PW91 gives a sheet of C (+0.5% uniaxial strain in its plane, at right angles to a shortest lattice vector) (remark: doubtful: the k-mesh, or the interpolation on it, may be too coarse; without LO-TO splitting) a highest Γ-point phonon frequency of 1594 1/cm.